Task: estimate the PBEsol result for MgZrNi2 (space group #225).
Answer: calculated electronic band gap 0.00 eV

Task: estimate the HSE06 result for VNb5Sn2 (space group #115) (biaxially strained by +1.6% in the (100) plane).
Answer: calculated electronic band gap 0.00 eV

Task: estimate the SCAN+rVV10 result for ordered Sn0.1Ge0.1Si0.8 (space group #44) (+2% strain along [001], no Poisson relaxation).
Answer: calculated electronic band gap 0.46 eV

Task: estimate the HSE06 result for Rh7Ag (space group Fm-3m).
Answer: calculated electronic band gap 0.00 eV

Q: What does LDA (VWN) give for RuCoNi2Si8 (space group #166)?
A: The calculated electronic band gap is 0.00 eV.

Q: What does HSE06 give for Pt2Co5Cu (space group #65)?
A: The calculated electronic band gap is 0.00 eV.

Q: What does vdW-DF3-opt1 give for MgMo5Se8 (space group #216) (remark: doubtful: the gap is so narrow that the bands may be crossed or inverted)?
A: The calculated electronic band gap is 0.10 eV.

Task: estimate the HSE06@PBE result for SiP2O7 (space group #176) (biaxially strained by +1% in the (0001) plane).
Answer: calculated electronic band gap 8.04 eV